a-In-Ga-O (cation ratio In:Ga = 2:1), O atom (bonded to 2 In and 2 Ga; 3.01 Å from the defect) at interstitial H (charge -1; as a hydroxyl; nearest metals Ga at 2.4 Å, In at 2.5 Å, In at 2.7 Å, In at 2.7 Å and In at 2.8 Å) | r²SCAN (remark: not checked against measurements; a learned potential made the glass; metals trap two of the electrons, and in HSE06 such forms are almost never as stable as charge +1; without the cell's charged background, about 0.2 eV higher per unit of positive charge; with the core hole its sign may differ) | O 1s binding energy shift in the initial-state approximation, relative to the O mean in the pristine film: 0.74 eV | O 1s binding energy shift in the initial-state approximation, relative to the same atom without the defect: 0.34 eV
a-Ga-Zn-O (cation ratio Ga:Zn = 2:1), O atom (bonded to 2 Ga and 1 Zn; 3.09 Å from the defect) at an O vacancy holding two H (charge +2; as one H on metal and a hydroxyl; the missing O was bonded to 2 Ga and 1 Zn; nearest metals Ga at 1.7 Å, Zn at 2.0 Å, Ga at 2.5 Å, Zn at 2.9 Å and Ga at 3.1 Å) | r²SCAN (remark: not checked against measurements; a learned potential made the glass; includes a lasting rearrangement of the glass; without the cell's charged background, about 0.2 eV higher per unit of positive charge; with the core hole its sign may differ) | O 1s binding energy shift in the initial-state approximation, relative to the O mean in the pristine film: 0.48 eV | O 1s binding energy shift in the initial-state approximation, relative to the same atom without the defect: 0.54 eV
amorphous In-Ga oxide (In:Ga = 1:2), O atom (bonded to 1 In and 2 Ga; 3.45 Å from the defect) at an O vacancy (charge 0; the missing O was bonded to 1 In and 2 Ga; nearest metals In at 1.6 Å, Ga at 1.7 Å, Ga at 2.4 Å, Ga at 3.2 Å and Ga at 3.7 Å) | r²SCAN (remark: not checked against measurements; a learned potential made the glass; with the core hole its sign may differ) | O 1s binding energy shift in the initial-state approximation, relative to the O mean in the pristine film: 0.34 eV | O 1s binding energy shift in the initial-state approximation, relative to the same atom without the defect: -0.13 eV
amorphous In-Ga-Zn-O (In:Ga:Zn = 3:2:1), O atom (bonded to 3 In and 1 Ga; 3.52 Å from the defect) at an O vacancy (charge 0; the missing O was bonded to 3 In; nearest metals In at 1.9 Å, In at 1.9 Å, In at 2.5 Å, In at 3.0 Å and Ga at 3.4 Å) | r²SCAN (remark: not checked against measurements; a learned potential made the glass; with the core hole its sign may differ) | O 1s binding energy shift in the initial-state approximation, relative to the O mean in the pristine film: 0.01 eV | O 1s binding energy shift in the initial-state approximation, relative to the same atom without the defect: -0.09 eV
a-In-Ga-O (cation ratio In:Ga = 1:5), O atom (bonded to 1 In and 2 Ga; 3.97 Å from the defect) at an O vacancy holding one H (charge -1; as H on metal; the missing O was bonded to 3 Ga; nearest metals Ga at 2.0 Å, Ga at 2.2 Å, Ga at 2.2 Å, Ga at 3.4 Å and In at 3.5 Å) | r²SCAN (remark: not checked against measurements; a learned potential made the glass; it may ionize in a larger cell; metals trap two of the electrons, and in HSE06 such forms are almost never as stable as charge +1; without the cell's charged background, about 0.2 eV higher per unit of positive charge; with the core hole its sign may differ) | O 1s binding energy shift in the initial-state approximation, relative to the O mean in the pristine film: -0.28 eV | O 1s binding energy shift in the initial-state approximation, relative to the same atom without the defect: -0.07 eV
a-Ga-Zn-O (cation ratio Ga:Zn = 5:1), O atom (bonded to 2 Ga and 1 Zn; 3.07 Å from the defect) at interstitial H (charge -1; as a hydroxyl; nearest metals Ga at 2.4 Å, Ga at 2.5 Å, Ga at 2.5 Å, Ga at 2.6 Å and Zn at 2.6 Å) | r²SCAN (remark: not checked against measurements; a learned potential made the glass; metals trap two of the electrons; includes a lasting rearrangement of the glass; without the cell's charged background, about 0.2 eV higher per unit of positive charge; with the core hole its sign may differ) | O 1s binding energy shift in the initial-state approximation, relative to the O mean in the pristine film: -0.47 eV | O 1s binding energy shift in the initial-state approximation, relative to the same atom without the defect: -0.07 eV
amorphous Ga-Zn oxide (Ga:Zn = 1:1), O atom (bonded to 2 Ga and 1 Zn; 3.52 Å from the defect) at an O vacancy holding one H (charge +1; as H on metal; the missing O was bonded to 2 Ga and 1 Zn; nearest metals Ga at 1.6 Å, Ga at 2.0 Å, Zn at 2.5 Å, Zn at 3.1 Å and Zn at 3.3 Å) | r²SCAN (remark: not checked against measurements; a learned potential made the glass; without the cell's charged background, about 0.2 eV higher per unit of positive charge; with the core hole its sign may differ) | O 1s binding energy shift in the initial-state approximation, relative to the O mean in the pristine film: 0.29 eV | O 1s binding energy shift in the initial-state approximation, relative to the same atom without the defect: 0.02 eV
amorphous In-Ga oxide (In:Ga = 3:1), O atom (bonded to 4 In; 2.76 Å from the defect) (the higher in shift of 2 such) at an O vacancy holding one H (charge +1; as H on metal; the missing O was bonded to 4 In; nearest metals In at 2.0 Å, In at 2.2 Å, In at 2.4 Å, In at 2.6 Å and In at 3.3 Å) | r²SCAN (remark: not checked against measurements; a learned potential made the glass; without the cell's charged background, about 0.2 eV higher per unit of positive charge; with the core hole its sign may differ) | O 1s binding energy shift in the initial-state approximation, relative to the O mean in the pristine film: -0.05 eV | O 1s binding energy shift in the initial-state approximation, relative to the same atom without the defect: 0.24 eV
InGaZnO4 in a low-density amorphous state at 5.24 g/cm³, O atom (bonded to 1 In, 1 Ga and 1 Zn; 2.41 Å from the defect) at an O vacancy with one H 3.7 Å away (charge -1; as H on metal; the missing O was bonded to 1 In and 2 Zn; the metals nearest to the vacant site are In at 1.7 Å, Zn at 1.8 Å, Zn at 1.9 Å, Zn at 2.5 Å and Zn at 3.2 Å) | r²SCAN (remark: not checked against measurements; a learned potential made the glass; metals trap two of the electrons, and in HSE06 such forms are almost never as stable as charge +1; without the cell's charged background, about 0.2 eV higher per unit of positive charge; with the core hole its sign may differ) | O 1s binding energy shift in the initial-state approximation, relative to the O mean in the pristine film: -0.28 eV | O 1s binding energy shift in the initial-state approximation, relative to the same atom without the defect: -0.12 eV
a-Ga-Zn-O (cation ratio Ga:Zn = 1:5), O atom (bonded to 4 Zn; to 5 Zn without the defect; 3.18 Å from the defect) at an O vacancy holding one H (charge +1; as H on metal; the missing O was bonded to 1 Ga and 2 Zn; nearest metals Zn at 1.7 Å, Zn at 1.9 Å, Ga at 2.4 Å, Zn at 2.8 Å and Zn at 2.8 Å) | r²SCAN (remark: not checked against measurements; a learned potential made the glass; without the cell's charged background, about 0.2 eV higher per unit of positive charge; with the core hole its sign may differ) | O 1s binding energy shift in the initial-state approximation, relative to the O mean in the pristine film: -0.39 eV | O 1s binding energy shift in the initial-state approximation, relative to the same atom without the defect: 0.10 eV
amorphous In-Ga-Zn-O (In:Ga:Zn = 2:3:1), O atom (bonded to 2 In and 2 Ga; to 2 In and 1 Ga without the defect; 3.65 Å from the defect) at an O vacancy holding one H (charge -1; as H on metal; the missing O was bonded to 1 In, 2 Ga and 1 Zn; nearest metals In at 1.6 Å, Ga at 2.0 Å, Ga at 2.1 Å, Zn at 2.7 Å and Ga at 3.5 Å) | r²SCAN (remark: not checked against measurements; a learned potential made the glass; it may ionize in a larger cell; metals trap two of the electrons, and in HSE06 such forms are almost never as stable as charge +1; without the cell's charged background, about 0.2 eV higher per unit of positive charge; with the core hole its sign may differ) | O 1s binding energy shift in the initial-state approximation, relative to the O mean in the pristine film: -0.13 eV | O 1s binding energy shift in the initial-state approximation, relative to the same atom without the defect: 0.37 eV